CaRh₂B₂ (Fddd)
functional: r2SCAN meta-GGA
crystal density: 6.19 g/cm3
decomposition energy (negative if stable): -39 meV/atom
cohesive energy: 5.77 eV per atom
DOS at the Fermi level: 0.16 per eV per atom